decomposition of chemisorbed or physisorbed HfHF to surface-bound HfH and F on Hf/N-terminated HfN(100)
functional: RPBE//rev-vdW-DF2
activation energy from the adsorbed reactant: 1.51 eV

lead-doped P6₃mc ZnO with 1.39% substitution on the zinc sublattice (5.9×10²⁰ dopant atoms/cm³), periodic charge-neutral doping, pristine r2SCAN lattice constants
functional: DFT-r2SCAN
remark: not checked against measurements
direction-averaged linear strain of the lattice at zero stress: 0.261 %
lattice strain parallel to c on releasing the cell constraint: 0.355 %
lattice strain ε⊥c for an unconstrained cell: 0.214 %
solute lattice expansion coefficient (linear strain per solute number density): 4.44 Å³
computed strain-induced band-gap shift (dopant lattice strain only): -0.013 eV

(101) face of α-cristobalite (SiO2) bearing 4.9 single silanols (≡Si–OH) per square nanometre, reaction Si-O-H* + SiCl4 → Si-O-SiCl3* + HCl (next cycle's ligand exchange; following O-H* + SiCl4 → O-SiCl3* + HCl and then O-SiCl3* + H2O → O-SiCl2(OH)* + HCl and then O-SiCl2(OH)* + H2O → O-SiCl(OH)2* + HCl and then O-SiCl(OH)2* + H2O → O-Si(OH)3* + HCl; the grafted Si is bonded to one O of the surface), 1.63 nm² supercell
functional: HSE06-D3(BJ)//r²SCAN+rVV10 with a ωB97M-V cluster correction
remark: r2SCAN+rVV10 missed its lab check on barriers; a higher saddle may lie on the way
activation energy from the adsorbed state: 0.97 eV
TS energy relative to isolated reactants: 0.46 eV
Ea,rev (from adsorbed products): 1.09 eV
effective activation barrier E_eff (maximum height of any state above any preceding state, desorption included): 0.97 eV

(110) CuBr surface, reaction Cu(CO)2* + Br* → Cu vacancy + CuBr(CO)2(g) at a top Cu atom (originally bonded to 3 Br), 1.78 nm² surface cell
functional: rev-vdW-DF2//r²SCAN+rVV10
remark: not checked against measurements; a state may be metastable; the whole slab distorted, so it may not be the real surface
energy to desorb the etch product: 1.62 eV

a-Ga-Zn-O (cation ratio Ga:Zn = 1:2), O atom (neighbours Zn at 1.89 Å (which has 4 O), Zn at 1.92 Å (4 O), Zn at 2.00 Å (4 O), Zn at 2.13 Å (3 O); 3.31 Å from the defect) at an O vacancy (charge 0; the missing O was bonded to 1 Ga and 2 Zn; nearest metals Zn at 1.6 Å, Zn at 1.6 Å, Ga at 1.6 Å, Zn at 3.3 Å and Zn at 3.4 Å)
functional: LAK on r²SCAN geometries
remark: such values missed their lab check; a learned potential made the glass; the sign means little, as η is near 1
¹⁷O QCC (C_Q): -1.23 MHz
η (EFG): 0.84

amorphous Ga-Zn oxide (Ga:Zn = 2:1), Ga atom (bonded to 4 O; 3.81 Å from the defect) at interstitial H (charge -1; as a hydroxyl; nearest metals Ga at 2.4 Å, Zn at 2.5 Å, Ga at 2.7 Å, Zn at 2.8 Å and Ga at 2.9 Å)
functional: DFT-r2SCAN
remark: not checked against measurements; a learned potential made the glass; metals trap two of the electrons; includes a lasting rearrangement of the glass; without the cell's charged background, about 0.2 eV higher per unit of positive charge; with the core hole its sign may differ
Ga 1s binding energy shift without final-state effects, relative to the Ga average in the defect-free film: -0.73 eV
initial-state contribution to the Ga 1s binding energy shift, referenced to the same atom with no defect present: -0.07 eV

hydroxylated monoclinic HfO2(001), with 7.6 bridging OH per nm², F atom (bonded to Xe) of intact adsorbed XeF2, coverage 0.95 per nm²
functional: r²SCAN ΔSCF on r²SCAN+rVV10 geometries
remark: its lab check passed, but had no case like this; at best metastable, as a reacted form is lower; less sure, as electrons probably drifted into a level that the hole pulls down
F 1s BE (vs. E_vac of the adsorbate-free surface, one-point calibration to experiment): 690.27 eV

reaction Ir(acac)3* → Ir(acac)2* + acac* on Ir(211) precovered with 5.5 NH per nm², 1.82 nm² cell, acac: acetylacetonate
functional: harmonic transition-state theory on r²SCAN+rVV10//rev-vdW-DF2
remark: the same calculation in rev-vdW-DF2 missed its lab check on clean surfaces' barriers; the layer rearranges into a higher form than its reference, and a lower one may exist; the search may have missed a lower arrangement of the layer; DFT didn't follow the whole path; may be too fast, as any rise to the separated fragments isn't counted
log10 of the forward rate constant in s⁻¹ at 200 °C: -8.4
log10 of the forward rate constant in s⁻¹ at 300 °C: -4.4
log10 of the forward rate constant in s⁻¹ at 400 °C: -1.7
decadic logarithm of the reactive sticking coefficient at 300 °C in the absence of blocking by the layer: -8.3